Calculated properties

ClO2F (space group Cm) was studied in HSE06, where its calculated direct band gap equals 4.46 eV.